Computed values

r2SCAN+U gives Rb2NaMoF6(100) in #225 (terminated by a half layer of Rb over F, from the bulk band edges) an IP of 4.14 eV.
r2SCAN+rVV10 gives the (010) surface of Li2Nb4O11 in C2/m (ending in Li2Nb4O11 over Li2Nb4O11, from the bulk band edges) an IP of 7.23 eV.
HSE06 predicts that Sr3ZnPtO6(10-11) in #167 (terminated by O over SrZn, from the bulk band edges) has an IP of 4.91 eV.
HSE06 gives ordered MgSnAs0.5P1.5(001) in #5 (terminated by a half layer of As over Mg, from the bulk band edges) an IP of 5.09 eV.
HSE06 gives beta-TeO3(11-20) (terminated by 2 O over O, from the bulk band edges) an IP of 11.34 eV.
r2SCAN+U gives the (001) surface of ZrVO4 in C2/m (ending in O over O and ZrV, from the bulk band edges) an IP of 6.44 eV.
HSE06 gives CoGa2F9(100) in #12 (terminated by a half layer of F over Ga, from the bulk band edges) an IP of 11.69 eV.
r²SCAN predicts that delafossite CuTaN2(01-18) (terminated by N over CuTa, from the bulk band edges) has an IP of 5.07 eV.
r²SCAN gives CaAlSiO4F(110) in #15 (terminated by Ca over O, from the bulk band edges) an IP of 4.62 eV.
HSE06 gives SrCu3O4(001) in #65 (terminated by a half layer of Sr over Cu3O4, from the bulk band edges) an IP of 2.92 eV.
HSE06 gives the (001) facet of neighborite (NaMgF3) (terminated by 2 F over F, from the bulk band edges) an IP of 10.14 eV.
HSE06 gives Ba5As3(10-11) in #193 (terminated by Ba over As, from the bulk band edges) an IP of 2.67 eV.
HSE06 predicts that C12H12Cl4Cu2N6(001) in #15 (terminated by H over CH, H (out of CuH), C (out of C2H), C, Cl, N, C (out of CCl), CH (out of C2H), Cu (out of CuH), C and NH2Cl, from the bulk band edges) has an IP of 5.90 eV.
r²SCAN gives the (001) facet of monoclinic YO(OH) (terminated by O over H, from the bulk band edges) an IP of 4.87 eV.
r2SCAN+rVV10 predicts that ordered Mg0.5Cd0.5GeAs2(001) in #82 (terminated by a half layer of As over MgGe, from the bulk band edges) has an IP of 5.26 eV.
HSE06 predicts that KF·2H2O(110) in #26 (terminated by H over 2 O, from the bulk band edges) has an IP of 7.60 eV.
r²SCAN predicts that the (101) surface of Sr2Ca2P2O in I4/mmm (ending in Sr over P, from the bulk band edges) has an IP of 2.67 eV.
HSE06 gives Ba3Y2WO9(01-11) in #164 (terminated by O over Ba, from the bulk band edges) an IP of 4.98 eV.
HSE06 gives CaIn2As2(10-11) in #166 (terminated by In over As, from the bulk band edges) an IP of 3.64 eV.
HSE06 predicts that Cu2CdSiTe2Se2(113) in #42 (terminated by Cu over Se, from the bulk band edges) has an IP of 5.47 eV.
HSE06 predicts that CaCu2F9(01-11) in #150 (terminated by F over F and F, from the bulk band edges) (remark: The work function lies outside the usual range, so it may be wrong; The electron affinity lies outside the usual range, so it may be wrong) has an IP of 9.13 eV.
r²SCAN predicts that Ti3O3N2(100) in #63 (terminated by Ti3O3N2 over Ti3O3N2, from the bulk band edges) has an IP of 5.94 eV.
r²SCAN predicts that Sr3CaRhO6(11-20) in #167 (terminated by 2 Sr over 2 O, from the bulk band edges) has an IP of 2.86 eV.
r²SCAN gives Ba3Sn2O7(001) in #139 (terminated by O over Ba, from the bulk band edges) an IP of 4.04 eV.